MoSi<sub>2</sub> (I4/mmm), S at a vacancy trap on the Si sublattice / PBEsol on rescaled r²SCAN geometries (remark: not checked against measurements) / log10 of the vacancy concentration per host atom required to trap 50% of the S at 100 °C: -98.1 / log10 of the vacancy concentration per host atom required to trap 50% of the S at 400 °C: -54.3 / log10 of the vacancy concentration per host atom required to trap 50% of the S at 800 °C: -34.0
WSi<sub>2</sub> (I4/mmm), S at a vacancy trap on the W sublattice / r²SCAN+rVV10 on rescaled r²SCAN geometries (remark: not checked against measurements) / log10 of the vacancy concentration per host atom required to trap 50% of the S at 100 °C: -71.6 / log10 of the vacancy concentration per host atom required to trap 50% of the S at 400 °C: -40.1 / log10 of the vacancy concentration per host atom required to trap 50% of the S at 800 °C: -25.5
Ti<sub>5</sub>Si<sub>3</sub> (P6<sub>3</sub>/mcm), S at a vacancy trap on the Si sublattice / PBEsol on rescaled r²SCAN geometries (remark: not checked against measurements) / log10 of the vacancy concentration per host atom required to trap 50% of the S at 100 °C: -24.7 / log10 of the vacancy concentration per host atom required to trap 50% of the S at 400 °C: -14.2 / log10 of the vacancy concentration per host atom required to trap 50% of the S at 800 °C: -9.4
TiSi<sub>2</sub> (Fddd), S at a vacancy trap on the Si sublattice / DFT (r2SCAN) (remark: not checked against measurements; the lowest interstitial has a host atom off its site, which may take a high barrier to reach) / log10 of the vacancy concentration per host atom required to trap 50% of the S at 800 °C: -22.9